Calculated properties

Crystal & Theory & Remark & Result \\
\hline
Pmmn Cu3Al(100) on P-4m2 AlGaAs2(100) [zincblende (110)] & r2SCAN+rVV10 with HSE06 band edges & this method failed a lab check: a barrier's change between two metals on one substrate & n-SBH 0.851 eV; p-SBH 0.899 eV \\
I41md NbAs(001) on F-43m ZnS(100) & r2SCAN+rVV10 with HSE06 band edges & this method failed a lab check: a barrier's change between two metals on one substrate & n-SBH 1.93 eV; p-SBH 1.47 eV \\
hexagonal Co(0001)/rhombohedral NaN3(01-12) & r2SCAN+rVV10 with HSE06 band edges & this method failed a lab check: a barrier's change between two metals on one substrate & n-SBH 2.34 eV; p-SBH 2.89 eV \\
RhGe/AlAs(001) contact & r2SCAN with HSE06 band edges & this method failed a lab check: a barrier's change between two contacts on one III–V crystal; this method failed a lab check: a barrier's change between two nitrides or other such compounds on Si or Ge & n-SBH 0.979 eV; p-SBH 1.01 eV \\
P4132 Ta3Al2C(110) on P42/mnm SnO2(110) & r2SCAN+rVV10 with HSE06 band edges & this method failed a lab check: a barrier's change between two metals on one substrate & n-SBH -0.213 eV; p-SBH 3.07 eV \\
Ta(110) on SrHfO3(001) & r2SCAN+rVV10 with HSE06 band edges & - & n-SBH 1.46 eV \\
cubic HfN(100)/rhombohedral SnSb2Te4(0001) & r2SCAN+rVV10 with HSE06 band edges & this method failed a lab check: a barrier's change between two metals on one substrate & n-SBH -0.443 eV; p-SBH 0.661 eV \\
PtSi on InAs(110) & r2SCAN with HSE06 band edges & this method failed a lab check: a barrier's change between two contacts on one III–V crystal; this method failed a lab check: a barrier's change between two nitrides or other such compounds on Si or Ge & n-SBH -0.585 eV; p-SBH 0.834 eV \\
Pnma PdSi(101) on Fm-3m CaO(100) & r2SCAN+rVV10 with HSE06 band edges & this method failed a lab check: a barrier's change between two metals on one substrate & n-SBH 2.62 eV; p-SBH 2.69 eV \\
monolayer PtTe2/NiSi2(110) & r2SCAN+rVV10 with HSE06 band edges & this method failed a lab check: a barrier's change between two contacts, against spectra & n-SBH 0.817 eV; p-SBH -0.166 eV \\
orthorhombic Hf3AlN(021)/cubic Mg3P2(110) & r2SCAN+rVV10 with HSE06 band edges & this method failed a lab check: a barrier's change between two metals on one substrate & n-SBH 0.149 eV; p-SBH 2.08 eV \\
cubic Laves phase NdMg2(110)/hexagonal Li3P(10-11) & r2SCAN+rVV10 with HSE06 band edges & this method failed a lab check: a barrier's change between two metals on one substrate; 4f levels left out & n-SBH -0.140 eV; p-SBH 1.42 eV \\
face-centered cubic Au(110)/vacancy-ordered double perovskite Cs2ZrCl6(110), coincidence cell 2 & r2SCAN+rVV10 with HSE06 band edges & this method failed a lab check: a barrier's change between two metals on one substrate & n-SBH 1.05 eV; p-SBH 3.88 eV \\
Fm-3m Co2FeAl(100) on Fm-3m MgS(100) & r2SCAN+rVV10 with HSE06 band edges & this method failed a lab check: a barrier's change between two metals on one substrate & n-SBH 0.726 eV; p-SBH 3.11 eV \\
trigonal PtSe2(0001)/B3 BeTe(110) & r2SCAN+rVV10 with HSE06 band edges & this method failed a lab check: a barrier's change between two metals on one substrate & n-SBH 1.62 eV; p-SBH 0.759 eV \\
cubic Co2MnSi(111)/α-CaF2(111) & r2SCAN+rVV10 with HSE06 band edges & this method failed a lab check: a barrier's change between two metals on one substrate & n-SBH 2.66 eV; p-SBH 6.83 eV \\